Simulation summary

[DFT (PBEsol)] NbTiPb2O6 (P4/mmm), lead-site antimony, on 1 of 8 sublattice sites: density of states within about 0.4 eV of the Fermi level = 0.319 states/eV per atom
[HSE06 hybrid DFT] Zn3AuNiPtZr3 (P3): density of states within about 0.4 eV of the Fermi level = 0.477 states/eV per atom
[r2SCAN+rVV10] GeS (Amm2), neutral hydrogen interstitial, supercell of 24 atoms: density of states within about 0.4 eV of the Fermi level = 0.143 states/eV per atom
[DFT (PBEsol)] Cu6LuO8 (I4/mmm), oxygen-site selenium, on 1 of 16 sublattice sites: density of states within about 0.4 eV of the Fermi level = 0.432 states/eV per atom
[MS-B86bl] Zr2InN (P63/mmc), As substituting for N, 1 in 8: density of states within about 0.4 eV of the Fermi level = 0.406 states/eV per atom
[DFT (PBEsol)] Pt3Mg2Si (R-3m): density of states within about 0.4 eV of the Fermi level = 0.260 states/eV per atom, shear modulus (Hill average) = 74.47 GPa, Young's modulus (Hill average) = 194.4 GPa, elastic constant C11 = 297.2 GPa, elastic constant C12 = 102.9 GPa, elastic constant C13 = 97.25 GPa
[optB86b-vdW] B2 AlFe, iron-site hafnium, on 1 of 16 sublattice sites: density of states within about 0.4 eV of the Fermi level = 1.097 states/eV per atom, spin polarisation near the Fermi level = -47.68 %, largest spin moment on one atom = 0.559 μB
[r2SCAN meta-GGA] Nb3Si2 (P4/mbm), silicon-site lead, on 1 of 12 sublattice sites: density of states within about 0.4 eV of the Fermi level = 0.539 states/eV per atom
[r2SCAN meta-GGA] T2-Ta5B2Si: density of states within about 0.4 eV of the Fermi level = 0.306 states/eV per atom
[r2SCAN meta-GGA] TaYN2 (R-3m), nitrogen-site sulfur, on 1 of 14 sublattice sites: density of states within about 0.4 eV of the Fermi level = 0.324 states/eV per atom
[HSE06 hybrid DFT] In7AgBa2 (C222), indium-site tin (site 1 of 5), on 1 of 21 sublattice sites: density of states within about 0.4 eV of the Fermi level = 0.302 states/eV per atom
[HSE12] PtPd9Ag2 (P4/mmm): density of states within about 0.4 eV of the Fermi level = 0.781 states/eV per atom
[r2SCAN+D3(BJ)-ATM] LaYAg2 (Fm-3m), Li substituting for Ag, 1 in 16: density of states within about 0.4 eV of the Fermi level = 0.851 states/eV per atom
[DFT (PBEsol)] Ir3Si (I4/mcm), Bi substituting for Si, 1 in 8: density of states within about 0.4 eV of the Fermi level = 0.566 states/eV per atom
[HISS] In2Zr4N (I41/amd): density of states within about 0.4 eV of the Fermi level = 0.431 states/eV per atom
[r2SCAN+SOC] RhTi2 (I4/mmm), rhodium-site lithium, on 1 of 9 sublattice sites: density of states within about 0.4 eV of the Fermi level = 0.609 states/eV per atom
[r2SCAN+SOC] Ga2IrZr (Cmcm), zirconium-site scandium, on 1 of 8 sublattice sites: density of states within about 0.4 eV of the Fermi level = 0.444 states/eV per atom
[r2SCAN meta-GGA] Al7Cu2Co5 (P4/mmm), aluminum-site zinc (site 1 of 4), doped with 7.14% zinc: density of states within about 0.4 eV of the Fermi level = 0.363 states/eV per atom
[r2SCAN meta-GGA] L12 AuCu3 (Pm-3m), Rh substituting for Cu, 4.17% Rh: density of states within about 0.4 eV of the Fermi level = 0.299 states/eV per atom
[HISS] Cu7Ni2 (P-62m), neutral missing copper atom (11-fold site), supercell of 27 atoms: density of states within about 0.4 eV of the Fermi level = 0.268 states/eV per atom
[SG4] Bi8AuNi3 (R-3): density of states within about 0.4 eV of the Fermi level = 0.503 states/eV per atom
[SCAN+rVV10] In5Se8 (I-4m2) (remark: doubtful: the cells may differ in a second way, such as a distortion that only some of them made, so their differences needn't come from the stated change): density of states within about 0.4 eV of the Fermi level = 0.633 states/eV per atom
[HSE06 hybrid DFT] fluorite-type Al2Au, gold-site hafnium, doped with 12.5% hafnium (remark: doubtful: the k-mesh, or the interpolation on it, may be too coarse): density of states within about 0.4 eV of the Fermi level = 0.266 states/eV per atom
[DFT (PBEsol)] RhZn2Ga (P4/mmm): density of states within about 0.4 eV of the Fermi level = 0.397 states/eV per atom
[HISS] GaAu2Y3 (P4/mmm): density of states within about 0.4 eV of the Fermi level = 0.424 states/eV per atom
[optB88-vdW] Ta3Fe (Pm-3n): density of states within about 0.4 eV of the Fermi level = 0.775 states/eV per atom
[optB88-vdW] Pt8Sb (I4/mmm), neutral antimony-on-platinum antisite (next to 11 Pt and 1 Sb), supercell of 27 atoms: density of states within about 0.4 eV of the Fermi level = 0.821 states/eV per atom
[r2SCAN meta-GGA] Ir3Ca2Si (R-3m), neutral iridium-on-silicon antisite, supercell of 24 atoms: density of states within about 0.4 eV of the Fermi level = 0.596 states/eV per atom
[HSE12] ZrSn3S5BrTe2 (P1), middle pair: density of states within about 0.4 eV of the Fermi level = 0.191 states/eV per atom
[DFT (PBEsol)] ZnPt3Ba2Si4 (C222): density of states within about 0.4 eV of the Fermi level = 0.470 states/eV per atom
[r2SCAN meta-GGA] B2 FeSi, silicon-site antimony, on 1 of 16 sublattice sites: density of states within about 0.4 eV of the Fermi level = 0.651 states/eV per atom
[WC] Zn3Cu2Ca (P6/mmm), neutral missing calcium atom, supercell of 36 atoms: density of states within about 0.4 eV of the Fermi level = 0.425 states/eV per atom